Calculated properties

rhombohedral BaTiO3 in R3m, interstitial Ar; DFT (r2SCAN) (remark: the guest may have taken a host atom's site); Bader charge on Ar for defect charge state q = +3 -0.03 e; Bader charge on Ar for defect charge state q = +2 -0.02 e; Bader charge on Ar for defect charge state q = 0 -0.04 e
amorphous oxide with a metal composition of In:Ga:Zn = 2:3:1, In atom (neighbours O at 2.10, 2.12, 2.22, 2.25 and 2.64 Å; H at 1.79 Å; nearest metal Ga at 3.25 Å; 1.79 Å from the defect) at interstitial H (charge -1; as H on metal; nearest metals In at 1.8 Å, Ga at 1.8 Å, Zn at 2.8 Å, Ga at 3.0 Å and In at 3.1 Å); DFT (r2SCAN) (remark: such values missed their lab check, which had only other elements; a learned potential made the glass; usually not the lowest form at this charge); QCC C_Q for In-115 -295 MHz; η (EFG) 0.17
beta-Si3N4 in P63/m, interstitial O, neutral, 1e20 defects/cm³; HSE06 (partly with r2SCAN force constants) + T-matrix and Boltzmann transport (remark: the same calculation in r2SCAN missed its lab check; this method makes the pure crystal's conductivity far too high); phonon thermal conductivity normal to the c-axis at room temperature 101 W/mK; lattice thermal conductivity along the c axis at room temperature 201 W/mK
4-cation-layer rutile (P42/mnm) TiO2(110) slab in vacuum, 2 by 1 cell, each surface having taken up 1 NH3 for every 38 Å²; r2SCAN+rVV10 (remark: not checked against measurements); mean cation–NH3 bond distance for 1-fold coordinated NH3 at the surface 2.27 angstrom; average Bader charge of surface NH3 bonded to 1 cation 0.10 e; mean bond length of surface oxygen with 2 cation neighbours 1.84 angstrom; ⟨q_Bader⟩ of surface O_2c -1.08 e; mean bond length of surface oxygen with 3 cation neighbours 1.97 angstrom; ⟨q_Bader⟩ of surface O_3c -1.21 e
gaseous Ru(PhEt), name: (ethylbenzene)ruthenium; ωB97X-D3(BJ); length of the shortest bond between central Ru and ligand C 2.220 angstrom; longest Ru–C distance from the central atom to a ligand 2.247 angstrom
interstitial H near the interface of amorphous HfO2 on amorphous InGaZn4O7, 0.5 Å into the amorphous InGaZn4O7 from interface 2, bonded to 1 O at charge +1, bonded to 2 Zn at charge -1; hybrid DFT (HSE06) (remark: one site in one model; shallow levels aren't counted); thermodynamically stable charge state for all Fermi levels in the gap of amorphous InGaZn4O7 1 e
initially bare cubic TaN(100), after replacing 2.6 N per nm² by O, in-plane supercell area: 0.77 nm2; r2SCAN+rVV10 (remark: a rebuilt layer, which a real surface needn't reach; r2SCAN+rVV10's magnetism here may be an artefact; the starting surface has a lower form); no. of broken back bonds (whole cell) 2
a free-standing (011) film of 8 cation layers cut from polar orthorhombic (Pca21) ZrO2, polar axis c, at +1.5% biaxial strain, with 1 × (OH⁻ added on the positive face and H⁺ added on the negative face) per 39 Å² cell; one-shot HSE06 on r2SCAN+rVV10 orbitals and geometries (remark: not checked against measurements; rough, as the bare film leaves this phase); reaction energy relative to the bare film per pair of charges added to the surfaces, with uptake of H2O (negative if favorable) -0.569 eV